The reaction [C5H4N]* + Mo(cht)(CO)3 → [C5H4N]Mo(cht)(CO)2* + CO (Mo(cht)(CO)3 = tricarbonyl(cycloheptatriene)molybdenum) at a full inhibitor layer of pyridine (bound by pyridine → C5H4N* + ½ H2; 4.5 per nm²) on clean TiN(100) (1.78 nm² periodic slab model) was studied in r2SCAN+rVV10 (remark: not checked against measurements; from a constrained structure, not a true saddle), where its transition-state level, with the zero of energy at the separated reactants equals 5.05 eV.
The reaction [C8H18O3P]H* + MoCl5 → [C8H18O3P]MoCl4* + HCl at a full inhibitor layer of octylphosphonic acid (bound by OctPO3H2 → OctPO3H2*; 4.5 per nm²) on amorphous Al2O3 with 7.2 OH per nm² (1.11 nm² cell) was studied in optB88-vdW//r2SCAN+rVV10 (remark: not checked against measurements; from a constrained structure, not a true saddle; one patch of a glass that a learned potential made; the reference layer relaxed to a lower form; the slab has a lower form), where its transition-state level, with the zero of energy at the separated reactants equals 2.01 eV and its ΔE‡ (from the adsorbed state) equals 2.74 eV.
Within transition-state theory on optB88-vdW//r2SCAN+rVV10, the reaction Hf(NO3)4 → Hf(NO3)3* + NO3* at a full inhibitor layer of (dimethylamino)trimethylsilane (bound by SiMe3(NMe2) + H* → SiC3H9* + C2H7N; 2.5 per nm²) on a-HfO₂ (6.7 OH/nm²) (cell footprint 1.19 nm², gas pressure set to 10 Pa) (remark: not checked against measurements; from a constrained structure, not a true saddle; one patch of a glass that a learned potential made; the product can fall back, so it assumes a further step that takes 1 s; the top may be a constrained point on the way into the layer; the top of the way in, as none of the reaction's own was located; with estimated vibrations) is found to have a base-10 logarithm of the per-site net rate in s⁻¹ at 150 °C, assuming no competing reactions of -5.6, a base-10 logarithm of the per-site net rate in s⁻¹ at 250 °C, assuming no competing reactions of -7.6 and a base-10 logarithm of the per-site net rate in s⁻¹ at 350 °C, assuming no competing reactions of -8.9.
Within transition-state theory on r2SCAN+rVV10 (no better than guessing on published processes), the initial uptake of dicobalt hexacarbonyl tert-butylacetylene with no inhibitor on pristine Ru(0001) compared to a-SiO₂ with a surface OH density of 4.1 per nm² (p_precursor = 10 Pa) (remark: this method missed its lab check on sticking probabilities; first steps on ideal surfaces, not a film's selectivity; one patch of a glass that a learned potential made; the slab has a lower form; this approach missed its lab check on selectivity; uptake on Ru(0001) may be too high; uptake on SiO2 is rough) is found to have a log10 of the ratio of the uptake rate on Ru(0001) to that on SiO₂ at 250 °C of 11.8 and a log10 of the ratio of the uptake rate on Ru(0001) to that on SiO₂ at 350 °C of 10.6.
The reaction O-H* + MoO2Cl2 → O-MoO2Cl* + HCl at a full inhibitor layer of butylphosphonic acid (bound by BuPO3H2 + OH* → PC4H10O3* + H2O; 1.4 per nm²), less one molecule per cell, on amorphous WO₃, OH coverage 4.1 nm⁻² (native WOx model) (1.46 nm² periodic slab model) was studied in ωB97M-V//r2SCAN+rVV10 (remark: not checked against measurements; one patch of a glass that a learned potential made), where its reaction energy before product desorption, relative to the separated reactants equals -0.42 eV and its reaction energy between isolated reactants and isolated products equals -0.28 eV.
Within r2SCAN+rVV10, the reaction C2H5S* + H2O → C2H6S + OH* at a full inhibitor layer of diethyl sulfide (bound by Et2S → C2H5S* + C2H5*; 2.5 per nm²) on clean Ru(0001) (1.57 nm² periodic slab model) (remark: the reference surface relaxed to a lower form) is found to have a Bader partial charge on the reacting S atom in the transition-state structure of -0.17 e, a Bader partial charge on the reacting O atom in the transition-state structure of -1.12 e and a Bader partial charge on the reacting H atom in the transition-state structure of 0.14 e.
The reaction O-H* + Mo(PhEt)2 → O-Mo(PhEt)(PhEt·H)* (Mo(PhEt)2 = bis(ethylbenzene)molybdenum) on dried a-SiO₂ with strained, exposed Si sites and 1.4 free OH/nm² (cell footprint 1.45 nm², gas pressure set to 10 Pa) was studied in transition-state theory on r2SCAN+rVV10 (remark: this method missed its lab check on sticking probabilities; a lower path may exist; one patch of a glass that a learned potential made; the product can fall back, so it assumes a further step that takes 1 s; the slab has a lower form; with estimated vibrations), where its base-10 logarithm of the per-site net rate in s⁻¹ at 150 °C, assuming no competing reactions equals -8.9, its base-10 logarithm of the per-site net rate in s⁻¹ at 250 °C, assuming no competing reactions equals -9.5, its base-10 logarithm of the per-site net rate in s⁻¹ at 350 °C, assuming no competing reactions equals -10.3 and its base-10 logarithm of the per-site net rate in s⁻¹ at 450 °C, assuming no competing reactions equals -10.8.
The reaction C6H5* + H2 → C6H6 + H* at a full inhibitor layer of C6H6 (bound by C6H6 → C6H5* + ½ H2; 2.6 per nm²) on clean Mo(110) (cell footprint 1.54 nm², gas pressure set to 10 Pa) was studied in transition-state theory on optB88-vdW//r2SCAN+rVV10 (remark: r2SCAN+rVV10 missed its lab check on layers' densities and losses; a lower path may exist), where its Arrhenius activation energy of the surface reaction starting from the adsorbed state at 250 °C equals 0.59 eV, its log10 k_fwd (k_fwd in s⁻¹, adsorbed reactant) at 250 °C equals 5.8, its log10 of the backward rate constant (s⁻¹) at 250 °C equals 0.4 and its log10 γ (γ = reaction probability per collision) at 250 °C equals -8.2.